Computed values

beta-Si3N4 (P63/m, No. 176), interstitial gold, overall spin moment 1 μB when the defect charge is 0, 0 μB when it is -1 by DD-r2SCAN + one-dimensional multiphonon theory with HSE06 coupling (remark: such values missed their lab check badly, and real capture can be far faster) => direct nonradiative multiphonon electron capture cross section at T = 300 K, initial charge state 0 2.4e-23 cm²
orthorhombic Si2N2O (Cmc21, No. 36), missing silicon atom, overall spin moment 0 μB when the defect charge is -2, 1 μB when it is -3, metastable arrangement when it is -2 by r2SCAN + one-dimensional multiphonon theory with HSE06 coupling (remark: a lower electronic state was found; one vibration describes it poorly; the repulsion is overstated; such values missed their lab check badly, and real capture can be far faster) => direct nonradiative multiphonon electron capture cross section at T = 300 K, initial charge state -2 5.8e-24 cm²
α-Al2O3 (R-3c, No. 167), interstitial carbon, overall spin moment 0 μB when the defect charge is +4, 1 μB when it is +3, metastable arrangement when it is +3 by DD-r2SCAN + one-dimensional multiphonon theory with HSE06 coupling (remark: the same atoms are lower as another defect; an unsure charge correction; from an extrapolated curve; near or past the s-wave limit, so it only shows fast capture; such values missed their lab check badly, and real capture can be far faster) => direct nonradiative multiphonon electron capture cross section at T = 300 K, initial charge state +4 8.7e-14 cm²
4H-SiC (P63mc, No. 186), complex of interstitial hydrogen and interstitial nitrogen, overall spin moment 1 μB when the defect charge is +1, 0 μB when it is 0 by r2SCAN + one-dimensional multiphonon theory with HSE06 coupling (remark: other routes probably dominate; such values missed their lab check badly, and real capture can be far faster) => direct nonradiative multiphonon electron capture cross section at T = 300 K, initial charge state +1 1.1e-23 cm²